formula; symmetry; system; theory; remark; E_vac − E_CBM [eV]
CdSnS2(11-20); No. 186; thickness t = 6.0 Å; HISS; -; 3.0
In4PSb3(11-20); No. 160; thickness t = 6.7 Å; HSE06; -; 4.3
FeSO4 (ferrous sulfate); No. 31; (100) slab, thickness t = 8.9 Å; HSE06; not the ground state; 3.1
Al2AsSb(010); No. 26; thickness t = 21.7 Å; r2SCAN; -; 4.0